rhombohedral BaHgF4 [R-3m] was studied in GW (G₀W₀@PBE), where its computed minimum vertical band gap equals 4.622 eV.
Within DFT (PBE), orthorhombic Zr2VRu3Si3 [Amm2] ((001) biaxial strain, ε = +2%) is found to have a computed energy gap of 0.00 eV.
Within MACE-MPA-0 (machine-learned potential), TiScO3 [R3c] is found to have a second-order elastic constant C44 of 73.37 GPa.
CdZnGe4O10 [Amm2] (-1.6% biaxial strain in the (001) plane) was studied in HSE06 hybrid DFT, where its computed minimum vertical band gap equals 3.142 eV.
Al3PAs2 [P3m1] (at 1 GPa) was studied in DFT (PBEsol), where its softest optical mode frequency at q = 0 (negative if unstable) equals 63.96 cm⁻¹ and its mean clamped-ion dielectric constant equals 9.057.
trigonal ordered Ga0.5Al0.5As [P3m1] ((0001) biaxial strain, ε = -1.6%) was studied in DFT (PBE), where its E(ε) − E(0) equals 6.013 meV/atom and its ⟨σ_∥⟩ (tension positive) equals -2.603 GPa.
Within RPBE, tetragonal ordered Hf0.5Ti0.5O2 [I41/amd] (at the lattice parameters of HfZrO4) is found to have a computed minimum vertical band gap of 1.278 eV.
Within DFT (PBEsol), Mg2GeSiN4 [P21] (-1% biaxial strain in the (010) plane) is found to have a maximum first-shell bond length around silicon of 1.760 angstrom and a strain perpendicular to the (010) plane of 0.636 %.
orthorhombic manganese(II,III) oxide [Fdd2] (under uniaxial strain of -2.4% in the [001] direction) was studied in DFT (PBEsol), where its E(ε) − E(0) equals 1.537 meV/atom and its uniaxial stress (+ tensile, − compressive) equals -1.806 GPa.
Within DFT-LDA, GaAl5P3Sb3 [Cm] (+1% uniaxial strain along [010]) is found to have an E(ε) − E(0) of 0.613 meV/atom and a uniaxial stress (+ tensile, − compressive) of 0.885 GPa.
Within r2SCAN meta-GGA, GdLuO3 [P3m1] (remark: doubtful) is found to have an electron effective mass of 2.82 mₑ.
Ge2SbGaS5 [P3m1] was studied in HSEsol, where its computed energy gap equals 0.56 eV.